Calculated properties

atomic S on the Ni-terminated δ-Ni2Si(100) surface, axes b < a < c, 1.9 S atoms/nm², most stable site; rev-vdW-DF2; frequency ν of the softest of the three localized S modes with the host held fixed: 104 1/cm; frequency ν of the second stiffest of the three localized S modes with the host held fixed: 274 1/cm; highest of the three vibrational frequencies of S (host atoms fixed): 277 1/cm